Calculated properties

crystal & system & functional & remark & result \\
\hline
amorphous In-Zn-O with In:Zn = 1:3 & Zn atom (bonded to 4 O at 1.94 to 2.02 Å) (the 3rd highest in coupling of 3 such), quenched sample no. 4, free of defects & HSE06 on r2SCAN geometries & such values missed their lab check; a learned potential made the glass & quadrupole coupling C_Q of ⁶⁷Zn 14.6 MHz \\
amorphous SiO2 with 4.1 OH per nm² & reaction CHO2* + H2O → HCOOH + OH* at a full inhibitor layer of HCOOH (bound by HCOOH + OH* → CHO2* + H2O; 4.1 per nm²), 1.45 nm² cell, gas at 10 Pa & transition-state theory on rev-vdW-DF2//r2SCAN+rVV10 & r2SCAN+rVV10 missed its lab check on layers' densities and losses; one patch of a glass that a learned potential made; the loss may only thin the layer; the reference surface relaxed to a lower form; the slab has a lower form & log10 of the net rate per site in s⁻¹, ignoring competing reactions (150 °C) 1.1; log10 of the net rate per site in s⁻¹, ignoring competing reactions (250 °C) 0.9; log10 of the net rate per site in s⁻¹, ignoring competing reactions (350 °C) 0.8; log10 of the net rate per site in s⁻¹, ignoring competing reactions (450 °C) 0.7 \\
melt-quenched amorphous InGaZnO₄ (quench rate 3 K/ps) & O atom (neighbours Ga at 1.90 Å (which has 3 O), Zn at 1.95 Å (4 O), Zn at 2.02 Å (4 O), Zn at 2.04 Å (4 O); 2.84 Å from the defect) at an O vacancy (charge +1; the missing O was bonded to 1 Ga and 3 Zn; nearest metals Ga at 1.8 Å, Zn at 2.1 Å, Zn at 2.9 Å, Zn at 3.1 Å and Ga at 3.3 Å) & LAK on r2SCAN geometries & a learned potential made the glass; it may ionize in a larger cell; this form is never the stable one in HSE06 & net s spin on the atom (in its PAW sphere) 0.007 electrons; net p spin on the atom (in its PAW sphere) 0.062 electrons \\
aqueous conversion of [In(HCO3)(OH)(H2O)4]⁺ (octahedral, singlet, ligand bound by 1 O, protonated at O) to [In(HCO3)(OH)(H2O)5]⁺ (pentagonal bipyramidal, singlet, ligand bound by 1 O, protonated at O) & balanced by liquid water; ligand, in any protonation state: carbonate & PBE0-D3(BJ)/SMD//B3LYP-D4 with no outer waters & not checked against measurements & standard Gibbs energy change at 25 °C 23.7 kJ/mol \\
rock-salt phase of MgO & (001) film clamped to the lattice of TiN, space group I4/mmm, pseudocubic axes a ≤ b, single domain at 0 K and fixed strain & r2SCAN+rVV10 with PBEsol's Born charges and ε∞ & not checked against measurements; functionals give different space groups; r2SCAN+rVV10 misses the rise in permittivity seen in real (Be,Mg)O films & mean static permittivity 9.85; static permittivity normal to the film 8.75; static permittivity along a 10.4; static permittivity along b 10.4; static permittivity along c 8.75 \\
the reaction Si3H8* + Br* → SiH3SiH2SiH2* + HBr* on Si-terminated C54-TiSi2(111) & - & harmonic transition-state theory on optB88-vdW//rev-vdW-DF2 & the same calculation in rev-vdW-DF2 missed its lab check on barriers & log10 of the forward rate constant in s⁻¹ (200 °C, per site at unit coverages) 1.4; log10 of the forward rate constant in s⁻¹ (300 °C, per site at unit coverages) 3.5; log10 of the forward rate constant in s⁻¹ (400 °C, per site at unit coverages) 4.9; log10 of the backward rate constant in s⁻¹ (300 °C, per site at unit coverages) 10.1 \\
trivalent carbon defect bonded to three silicon atoms near the interface of SiO₂ on the polar faces of 4H-SiC & 0.8 Å into the 4H-SiC from interface 2, the C face, (000-1), of 4H-SiC against SiO2, total charge 0, reaction: C-H → bare C + H in a nearby bond & HISS + transition-state theory with a kT/h prefactor & one path at one site in one model; the same calculation in HSE06 missed its lab check & log10 of the zero-point-corrected forward rate per second (at 125 °C) -34.7; log10 of the zero-point-corrected forward rate per second (at 400 °C) -15.0 \\
amorphous Ta2O5 with 4.7 OH per nm² & reaction O-Hf(C5H5)(NMe2)2* + H2O → O-Hf(C5H5)(NMe2)(OH)* + HNMe2 (co-reactant's ligand exchange; following O-H* + HfCp(NMe2)3 → O-Hf(C5H5)(NMe2)2* + HNMe2; the grafted Hf is bonded to one O of the surface), 1.27 nm² cell & RPBE//r2SCAN+rVV10 & r2SCAN+rVV10 missed its lab check on barriers; a higher saddle may lie on the way; a lower path may exist; one patch of a glass that a learned potential made; other bonds change too; the barrier may be largely the molecule's release from another site & reverse barrier (from the adsorbed products) 0.46 eV; overall barrier (largest rise from any state to a later one, desorption included) 0.55 eV \\